First-principles data

With r2SCAN+U, we obtain for trigonal Sr$_3$Ta$_2$MoO$_9$ (P$\bar{3}$m1) a 5d-projected electron count per Ta site in the occupied bands of 2.6, a tantalum 5d band centre (filled states only, Fermi level at zero) of -7.17 eV, a 4d-projected electron count per Mo site in the occupied bands of 4.2, a molybdenum 4d band centre (filled states only, Fermi level at zero) of -5.04 eV, a 2p-projected electron count per O site in the occupied bands of 5.1 and an oxygen 2p band centre (filled states only, Fermi level at zero) of -6.46 eV. With r²SCAN, we obtain for tetragonal Li$_2$Pt$_2$Zn$_3$Al (P$\bar{4}$m2) a reflectance at a wavelength of 450 nm of 56 %, a reflectance at a wavelength of 550 nm of 84 %, a reflectance at a wavelength of 633 nm of 87 % and a reflectance at a wavelength of 650 nm of 87 %. Calculations on Pt2TeSe3 (C2/m) with r2SCAN+rVV10 yield an electron effective mass of 0.51 m0. Calculations on Mg2Ag (I4/mmm) with r²SCAN yield a volume of 19.3 Å3/atom. Calculations on monoclinic Na$_2$MgHfO$_4$ (P2/m) with r2SCAN shifted to the HSE06 gap yield a photon energy hν at the 1 per micron onset of direct absorption of 5.89 eV, a theoretical absorption threshold measured from the band-gap energy of 0.20 eV, a photon energy hν at the 10 per micron onset of direct absorption of 6.83 eV, an α$_{dir}$(589 nm) of 0.00 per μm and a theoretical maximum power conversion efficiency of a 0.5 μm thick solar cell from direct absorption of 0.0 %. Calculations on Y4Bi2AsP (P2/m) with r2SCAN+rVV10 yield a ρ × λ (worst axis) of 67.2 ×10⁻¹⁶ Ω m². With r²SCAN, we obtain for Ce3Ni2Ga2 (Pbcm) a shortest Ni–Ga bond length of 2.50 Å, a shortest Ce–Ni bond length of 2.70 Å and a shortest Ce–Ga bond length of 3.02 Å. Calculations on Ta4BTe8 (Pbam) with r2SCAN+rVV10 yield a 5p-projected electron count per Te site in the occupied bands of 4.1 and a tellurium 5p band centre (filled states only, Fermi level at zero) of -3.14 eV. With r²SCAN, we obtain for monoclinic TiV$_5$C$_3$ (C2/m) a Ti 3d PDOS at E$_F$ (states/eV/Ti atom) of 0.56, a V 3d PDOS at E$_F$ (states/eV/V atom) of 0.84 and a C 2p PDOS at E$_F$ (states/eV/C atom) of 0.053. Calculations on monoclinic SrBiCuSe$_3$ (P2$_1$/m) with r2SCAN+rVV10 yield a hole effective mass along the b axis of 0.43 m0. Calculations on tetragonal TaSe$_4$ (P4/mcc) with HSE06 yield a theoretical fundamental gap including spin–orbit effects of 0.00 eV. Calculations on orthorhombic CrAsO$_4$ (Cmmm) with r2SCAN+U yield an average chromium spin moment with its induced spin polarisation included of 3 Bohr magnetons. With r²SCAN, we obtain for tetragonal Mg$_5$Rh$_4$Ag (P4/mmm) a principal EFG component V$_{zz}$ at the Ag site of -5.66 ×10²¹ V/m² and a η$_Q$(Ag) of 0.00. With r2SCAN+rVV10, we obtain for monoclinic In$_4$Se$_5$S (C2/m) a modulus of rigidity (G) of 25.6 GPa, a Young's modulus of elasticity of 65.5 GPa, a Poisson's ratio σ of 0.28, a theoretical density of 5.86 g cm⁻³, a bulk modulus (K) of 46.9 GPa and a universal anisotropy factor A$_U$ of 0.42. With r²SCAN, we obtain for alpha-Bi$_2$Mo$_3$O$_{12}$ a 6s-projected electron count per Bi site in the occupied bands of 1.8, a bismuth 6s band centre (filled states only, valence band top at zero) of -7.84 eV, a 6p-projected electron count per Bi site in the occupied bands of 1.2, a bismuth 6p band centre (filled states only, valence band top at zero) of -3.90 eV, a 4d-projected electron count per Mo site in the occupied bands of 3.4 and a molybdenum 4d band centre (filled states only, valence band top at zero) of -4.22 eV. With r2SCAN+rVV10, we obtain for Ba2GeAsN (P21/m) an energy spacing of the two uppermost valence bands of 0.41 eV. With r2SCAN+rVV10 shifted to the HSE06 gap, we obtain for Ba2AuAs (R3m) a n(0) of 3.13, an ε$_∞$ of 9.81, a n(589 nm) of 3.80, a birefringence in the long-wavelength limit of 0.299, a Δn at 589 nm of 1.620 and a photon energy hν at the 1 per micron onset of direct absorption of 1.21 eV. With r²SCAN, we obtain for Ta4SiC2P (P-6m2) a theoretical VBM–CBM gap of 0.00 eV. With r2SCAN shifted to the HSE06 gap, we obtain for trigonal Rb$_2$HfF$_6$ (P$\bar{3}$m1) a n$_{⊥c}$ (λ = 589 nm) of 1.49 and a refractive index along the c axis at 589 nm of 1.47. With r²SCAN, we obtain for tetragonal Mg$_4$PtSn$_3$ (P4/mmm) a hyperbolic bandwidth of 0.00 eV and a mean ε2 over 800–2500 nm (interband only, no Drude term) of 40. With r2SCAN+rVV10, we obtain for Ba4BiAsI2 (P2/m) a shortest Ba–As bond length of 3.28 Å, a shortest Ba–Bi bond length of 3.41 Å and a shortest Ba–I bond length of 3.65 Å. Calculations on La6InSn (P4/mmm) with r²SCAN yield a Re ε$_r$ at 633 nm wavelength of -9.7 and an imaginary part of the relative permittivity at 633 nm of 21. Calculations on the Sc-Ir-Bi compound Sc4IrBi2 (I4/mcm, #140) with r²SCAN yield a Sc 3d PDOS at E$_F$ (states/eV/Sc atom) of 0.36, an Ir 5d PDOS at E$_F$ (states/eV/Ir atom) of 0.054, a Bi 6s PDOS at E$_F$ (states/eV/Bi atom) of 0.003 and a Bi 6p PDOS at E$_F$ (states/eV/Bi atom) of 0.20. With HSE06, we obtain for Cs3(NH3)4H3 (I-43d) a theoretical minimum direct energy gap of 5.23 eV and a theoretical fundamental gap including spin–orbit effects of 5.20 eV. With r²SCAN, we obtain for orthorhombic CaLaAu$_{10}$ (Pmmm) a hyperbolic bandwidth of 0.00 eV and a mean ε2 over 800–2500 nm (interband only, no Drude term) of 31. With r²SCAN, we obtain for cubic V$_6$FeRu (Pm$\bar{3}$) (remark: metallic, and in good metals electrons carry most of the heat) a K/G of 2.41, a longitudinal wave speed c$_L$ of 6.59 km s⁻¹, a shear-wave speed c$_s$ of 3.41 km s⁻¹, an average sound velocity of 3.81 km s⁻¹, a Debye temperature θ$_D$ of 483 K and a glass limit of κ$_{lat}$ of 1.4 W/m·K. With r²SCAN, we obtain for rhombohedral Sc$_3$NiZn$_8$ (R3m) (remark: metallic, and in good metals electrons carry most of the heat) a K/G of 1.79, a longitudinal wave speed c$_L$ of 5.08 km s⁻¹, a shear-wave speed c$_s$ of 2.87 km s⁻¹, an average sound velocity of 3.20 km s⁻¹, a Debye temperature θ$_D$ of 381 K and a glass limit of κ$_{lat}$ of 0.97 W/m·K. Calculations on orthorhombic RbBi$_2$Cl$_7$ (Cmmm) with r2SCAN+rVV10 shifted to the HSE06 gap yield a n(0) of 2.08, an ε$_∞$ of 4.31, a n(589 nm) of 2.21, a birefringence in the long-wavelength limit of 0.083, a Δn at 589 nm of 0.173 and an Abbe coefficient of 9.1. Calculations on monoclinic La$_4$GeAs$_2$S (P2/m) with r2SCAN+rVV10 yield a shortest La–Ge bond length of 3.05 Å, a shortest La–As bond length of 3.06 Å and a shortest La–S bond length of 3.06 Å. With r2SCAN with spin–orbit coupling, we obtain for monoclinic ZnAl$_2$S$_4$ (Pm) a SOC-induced valence-band spin splitting of 0.00 meV and a conduction-band spin splitting Δ$_c$ of 0.00 meV. Calculations on cubic Sr$_3$SbCl$_3$ (Pm$\bar{3}$m) with r2SCAN+rVV10 shifted to the HSE06 gap yield an α$_{dir}$(589 nm) of 0.00 per μm and a theoretical maximum power conversion efficiency of a 0.5 μm thick solar cell from direct absorption of 14.2 %. Calculations on monoclinic Tl$_2$TeO$_2$F$_4$ (C2/m) with r2SCAN+rVV10 yield a principal EFG component V$_{zz}$ at the Tl site of -5.14 ×10²¹ V/m², a η$_Q$(Tl) of 0.90, a principal EFG component V$_{zz}$ at the Te site of -47.2 ×10²¹ V/m², a η$_Q$(Te) of 0.02, a principal EFG component V$_{zz}$ at the O site of 16.9 ×10²¹ V/m² and a η$_Q$(O) of 0.03.